DFT results

Calculations on TmYCr2O8 (F222) with r2SCAN+U yield an a-axis hole effective mass of 2.7 m_e, a hole effective mass along b of 8.6 m_e and a c-axis hole effective mass of 9.7 m_e.

With DFT (r2SCAN), we obtain for hexagonal BaAl2O4 (P6_3) a C11 of 150 GPa, a C12 of 70.2 GPa, a C13 of 58.9 GPa, a C33 of 152 GPa and a C44 of 40.7 GPa.

Calculations on La2MgO4 (Cmce) with DFT (r2SCAN) yield an electron effective mass along c of 0.70 m_e, an electron effective mass along the a axis of 0.95 m_e and an electron effective mass along the b axis of 2.0 m_e.

With DFT (r2SCAN), we obtain for In8Bi (I4/mmm) an average atomic basin volume of indium from Bader analysis of 26.7 Å^3 and an average atomic basin volume of bismuth from Bader analysis of 32.2 Å^3.

With DFT (r2SCAN), we obtain for CaLaNi4Sn2 (P-6m2) a plasma frequency of 4.85 eV, a square root of the mean-square Fermi velocity of 5.50 ×10⁵ m/s, a resistivity–mean free path product (ρλ) of 12.3 ×10⁻¹⁶ Ω m², a plasma frequency along the direction where it is lowest of 2.74 eV, a maximum plasma frequency of 5.61 eV and a figure of merit ρλ along the optimal transport axis of 9.61 ×10⁻¹⁶ Ω m².

Calculations on La3Ni4Zn2 (C2/m) with DFT (r2SCAN) yield an average atomic basin volume of lanthanum from Bader analysis of 23.1 Å^3, an average atomic basin volume of nickel from Bader analysis of 17.5 Å^3 and an average atomic basin volume of zinc from Bader analysis of 17.4 Å^3.

Calculations on HfRuGa5 (P4/mmm) with DFT (r2SCAN) yield a mean Bader charge on hafnium atoms of 1.41 e, a mean Bader charge on ruthenium atoms of -0.96 e and a mean Bader charge on gallium atoms of -0.09 e.

Calculations on Na2SeO4 (Fddd) with DFT (r2SCAN) yield an electron density-of-states effective mass of 0.54 m_e, an electron effective density of states (Nc) at 300 K of 9.8e+18 per cm³, a gap to the next-higher conduction band of 1.75 eV, a hole effective mass of 6.5 m_e, a DOS effective mass m*_DOS (holes) of 11 m_e and a N_V (300 K) of 9.8e+20 per cm³.

Calculations on RhBiP (P2_1/c) with DFT (r2SCAN) yield a cell volume per atom of 19.7 A^3/atom.

Calculations on EuAlF5 (Immm) with DFT (r2SCAN) yield a conduction-band effective mass of 0.56 m_e.

Calculations on Li3Cm(BO3)2 (P2_1/c) with DFT (r2SCAN) yield a number of electrons in occupied 6d states per curium atom of 1.1, an ε_6d − E_VBM (Cm, occupied states) of -3.62 eV, a number of electrons in occupied 5f states per curium atom of 7.1, an ε_5f − E_VBM (Cm, occupied states) of -0.78 eV, a number of 2p electrons per boron atom in filled states of 1.0 and a VBM-referenced center of mass of the occupied B 2p partial DOS of -4.81 eV.

With r2SCAN+rVV10, we obtain for C14H11ClF3N (P-1) a number of 3p electrons per chlorine atom in filled states of 5.7, a VBM-referenced center of mass of the occupied Cl 3p partial DOS of -0.34 eV, a number of 2p electrons per fluorine atom in filled states of 5.2 and a VBM-referenced center of mass of the occupied F 2p partial DOS of -6.24 eV.

With DFT (r2SCAN), we obtain for Mg3CuSi2 (Pnma) a cell volume per atom of 18.2 A^3/atom.

With r2SCAN+U, we obtain for Mg7NiSi4O16 (P-1) a modulus of rigidity of 82.8 GPa, a modulus of elasticity of 206 GPa, a Poisson's ratio σ of 0.24, a density of 3.44 g cm⁻³, a B of 132 GPa and an A_U of 0.20.

With r2SCAN+rVV10, we obtain for Sr2Ge2Se5 (P2_1/c) an average atomic basin volume of strontium from Bader analysis of 19.8 Å^3, an average atomic basin volume of germanium from Bader analysis of 16.2 Å^3 and an average atomic basin volume of selenium from Bader analysis of 33.3 Å^3.

With DFT (r2SCAN), we obtain for Rb6UMo4O18 (C2/c) an average atomic basin volume of rubidium from Bader analysis of 26.4 Å^3, an average atomic basin volume of uranium from Bader analysis of 14.8 Å^3, an average atomic basin volume of molybdenum from Bader analysis of 11.3 Å^3 and an average atomic basin volume of oxygen from Bader analysis of 18.5 Å^3.

Calculations on SrPd6Pt6 (Immm) with DFT (r2SCAN) yield an average atomic basin volume of strontium from Bader analysis of 16.6 Å^3, an average atomic basin volume of palladium from Bader analysis of 16.3 Å^3 and an average atomic basin volume of platinum from Bader analysis of 17.4 Å^3.

With r2SCAN+rVV10, we obtain for Cs4AsBr (C2/c) an electron density-of-states effective mass of 0.25 m_e, an electron effective density of states (Nc) at 300 K of 3.1e+18 per cm³, a gap to the next-higher conduction band of 1.10 eV, a hole effective mass of 6.2 m_e, a DOS effective mass m*_DOS (holes) of 9.3 m_e and a N_V (300 K) of 7.2e+20 per cm³.

Calculations on Sc4SnBiN (Cmcm) with DFT (r2SCAN) yield a magnetization M of 0.24 μ_B/atom.

Calculations on U2Co2In (P4/mbm) with DFT (r2SCAN) yield a product of resistivity and electron mean free path along the least favourable axis of 16.6 ×10⁻¹⁶ Ω m² and a degree of spin polarization of the current of -46 %.

With DFT (r2SCAN), we obtain for La3Fe2Ge7 (Cmmm) a density of 6.94 g cm⁻³.

Calculations on Sc2PdGa2 (P4/mbm) with DFT (r2SCAN) yield a product of resistivity and electron mean free path along the least favourable axis of 28.3 ×10⁻¹⁶ Ω m².

Calculations on Ba3MgTaNbO9 (P3m1) with r2SCAN shifted to the HSE06 gap yield a long-wavelength refractive index of 2.07, an optical dielectric constant of 4.27, a real part of the complex refractive index at 589 nm of 2.11, a Δn(λ → ∞) of 0.021, a birefringence at a wavelength of 589 nm of 0.023 and a V-number of 32.

Calculations on Tl2Pu2Cl7 (Cmmm) with r2SCAN+U yield a formation energy of -1.99 eV atom⁻¹.